chalcopyrite CuTlTe2 (biaxially strained by -1.5% in the (001) plane) was studied in HSE06, where its energy difference ΔE with respect to the unstrained lattice equals 2.473 meV atom⁻¹ and its average in-plane normal stress (+ tensile, − compressive) equals -0.851 GPa.
Cu2ZnSnS4 (I-4) (-4.5% uniaxial strain along [001], other dimensions held) was studied in PBEsol+D3(BJ), where its energy difference ΔE with respect to the unstrained lattice equals 14.54 meV atom⁻¹ and its uniaxial stress σ (positive in tension) equals -5.353 GPa.
MgZn2O3 (I-4m2) (biaxially strained by -2% in the (001) plane) was studied in rigid-ion Morse (force field), where its energy difference ΔE with respect to the unstrained lattice equals 2.434 meV atom⁻¹ and its average in-plane normal stress (+ tensile, − compressive) equals -1.734 GPa.
Sn2Ge5Si (P3m1) (uniaxially strained by -1.5% along [0001]) was studied in PBEsol, where its energy difference ΔE with respect to the unstrained lattice equals 2.124 meV atom⁻¹ and its uniaxial stress σ (positive in tension) equals -1.766 GPa.
Be2SnSiAs4 (I-4) (+1.6% biaxial strain in the (110) plane) was studied in PBEsol, where its energy difference ΔE with respect to the unstrained lattice equals 5.242 meV atom⁻¹ and its average in-plane normal stress (+ tensile, − compressive) equals 2.537 GPa.
Within HSE06, Mn3Si (Fm-3m) (uniaxially strained by -2.4% along [001]) (remark: doubtful) is found to have an energy difference ΔE with respect to the unstrained lattice of 2.113 meV atom⁻¹ and a uniaxial stress σ (positive in tension) of -0.002 GPa.
InGa2AlSb4 (Amm2) (biaxially strained by -1% in the (100) plane) was studied in r2SCAN, where its energy difference ΔE with respect to the unstrained lattice equals 2.092 meV atom⁻¹ and its average in-plane normal stress (+ tensile, − compressive) equals -1.107 GPa.
Ti3Mo2Si2C7 (R3m) (-0.75% biaxial strain in the (0001) plane) was studied in SevenNet-0 (machine-learned potential), where its energy difference ΔE with respect to the unstrained lattice equals 0.850 meV atom⁻¹ and its average in-plane normal stress (+ tensile, − compressive) equals -1.499 GPa.
Within EAM (force field), C15 ZrCo2 (Fd-3m) (+1.6% uniaxial strain along [001]) is found to have an energy difference ΔE with respect to the unstrained lattice of 1.461 meV atom⁻¹ and a uniaxial stress σ (positive in tension) of 2.115 GPa.
Within rigid-ion Morse (force field), Ba2SrO3 (Immm) (uniaxially strained by +1.5% along [010]) is found to have an energy difference ΔE with respect to the unstrained lattice of 1.781 meV atom⁻¹ and a uniaxial stress σ (positive in tension) of 1.888 GPa.
Within r2SCAN+D4, Sr2OI2 (Ibam) (biaxially strained by +2% in the (100) plane) is found to have an energy difference ΔE with respect to the unstrained lattice of 3.193 meV atom⁻¹ and an average in-plane normal stress (+ tensile, − compressive) of 0.801 GPa.
Rb2PdS2 (Immm) (+1% [100] uniaxial strain, lateral dimensions fixed) was studied in r2SCAN+SOC, where its energy difference ΔE with respect to the unstrained lattice equals 0.847 meV atom⁻¹ and its uniaxial stress σ (positive in tension) equals 1.017 GPa.
Within r2SCAN+D3(BJ)-ATM, ScAlPAs (R3m) (+1% biaxial strain in the (11-20) plane, other dimensions held) is found to have an energy difference ΔE with respect to the unstrained lattice of 2.507 meV atom⁻¹ and an average in-plane normal stress (+ tensile, − compressive) of 1.632 GPa.
BaPbI (R-3m) (+2% uniaxial strain along [11-20]) was studied in r2SCAN+D3(BJ), where its energy difference ΔE with respect to the unstrained lattice equals 1.265 meV atom⁻¹ and its uniaxial stress σ (positive in tension) equals 0.461 GPa.
Within Tersoff (force field), GeSi5 (I-4m2) (uniaxially strained by -0.8% along [001]) is found to have an energy difference ΔE with respect to the unstrained lattice of 0.385 meV atom⁻¹ and a uniaxial stress σ (positive in tension) of -0.755 GPa.
Ba2LuPO6 (Fm-3m) (biaxially strained by +0.8% in the (001) plane) was studied in optPBE-vdW, where its energy difference ΔE with respect to the unstrained lattice equals 1.297 meV atom⁻¹ and its average in-plane normal stress (+ tensile, − compressive) equals 2.206 GPa.
PdSeO4 (C2/c) (uniaxially strained by +3.6% along [100]) was studied in PBEsol, where its energy difference ΔE with respect to the unstrained lattice equals 1.154 meV atom⁻¹ and its uniaxial stress σ (positive in tension) equals 0.720 GPa.
Within GFN1-xTB (tight binding), InGaAlP3 (P3m1) (biaxially strained by +1% in the (0001) plane) is found to have an energy difference ΔE with respect to the unstrained lattice of 1.862 meV atom⁻¹ and an average in-plane normal stress (+ tensile, − compressive) of 1.286 GPa.
AuSiAs (R3m) (uniaxially strained by +1.5% along [11-20]) was studied in r2SCAN+SOC, where its energy difference ΔE with respect to the unstrained lattice equals 1.567 meV atom⁻¹ and its uniaxial stress σ (positive in tension) equals 1.466 GPa.
Within PBEsol, GaBP2 (P3m1) (+2% uniaxial strain along [1-100]) is found to have an energy difference ΔE with respect to the unstrained lattice of 3.760 meV atom⁻¹ and a uniaxial stress σ (positive in tension) of 3.864 GPa.
Rb2KTeH (P4/mmm) (+1% uniaxial strain along [100]) was studied in WC, where its energy difference ΔE with respect to the unstrained lattice equals 0.280 meV atom⁻¹ and its uniaxial stress σ (positive in tension) equals 0.320 GPa.
Pb3Sn3Se2Te4 (C2/m) (-1.5% biaxial strain in the (010) plane) was studied in SevenNet-0 (machine-learned potential), where its energy difference ΔE with respect to the unstrained lattice equals 3.186 meV atom⁻¹ and its average in-plane normal stress (+ tensile, − compressive) equals -1.077 GPa.
Within PET-OMAD-S+D3(BJ) (machine-learned potential), In2AlP2As (I-4m2) (biaxially strained by +1.6% in the (001) plane) is found to have an energy difference ΔE with respect to the unstrained lattice of 3.033 meV atom⁻¹ and an average in-plane normal stress (+ tensile, − compressive) of 1.266 GPa.
Within PBEsol, MgZnCd2Te4 (Cm) (biaxially strained by +1.5% in the (010) plane) is found to have an energy difference ΔE with respect to the unstrained lattice of 3.172 meV atom⁻¹ and an average in-plane normal stress (+ tensile, − compressive) of 1.047 GPa.
Within PET-OMAD-S (machine-learned potential), YLu3Zr2P6 (Amm2) (biaxially strained by +1.5% in the (010) plane) is found to have an energy difference ΔE with respect to the unstrained lattice of 6.574 meV atom⁻¹ and an average in-plane normal stress (+ tensile, − compressive) of 3.479 GPa.
ScGa2AlN4 (Cmmm) (+3% biaxial strain in the (010) plane) was studied in mBEEF, where its energy difference ΔE with respect to the unstrained lattice equals 18.12 meV atom⁻¹ and its average in-plane normal stress (+ tensile, − compressive) equals 8.079 GPa.
PdP2 (C2/c) (-2.4% [001] uniaxial strain, lateral dimensions fixed) was studied in PBEsol, where its energy difference ΔE with respect to the unstrained lattice equals 11.41 meV atom⁻¹ and its uniaxial stress σ (positive in tension) equals -9.457 GPa.
Ta3Pd2 (I4/mmm) (biaxially strained by -2% in the (001) plane) was studied in PBEsol (remark: doubtful), where its energy difference ΔE with respect to the unstrained lattice equals 12.22 meV atom⁻¹.
Within OFR2, LiLuNiSn (F-43m) (biaxially strained by -2% in the (001) plane) is found to have an energy difference ΔE with respect to the unstrained lattice of 8.337 meV atom⁻¹ and an average in-plane normal stress (+ tensile, − compressive) of -4.066 GPa.
HfSnO4 (Cmmm) (biaxially strained by -2.25% in the (100) plane) was studied in PBEsol, where its energy difference ΔE with respect to the unstrained lattice equals 22.52 meV atom⁻¹ and its average in-plane normal stress (+ tensile, − compressive) equals -13.38 GPa.
AlB2N3 (Cm) (biaxially strained by -1% in the (001) plane) was studied in LDA, where its energy difference ΔE with respect to the unstrained lattice equals 2.985 meV atom⁻¹ and its average in-plane normal stress (+ tensile, − compressive) equals -5.794 GPa.
InAl4PAs4 (R3m) (uniaxially strained by +1.5% along [0001]) was studied in GFN1-xTB (tight binding), where its energy difference ΔE with respect to the unstrained lattice equals 1.416 meV atom⁻¹ and its uniaxial stress σ (positive in tension) equals 1.350 GPa.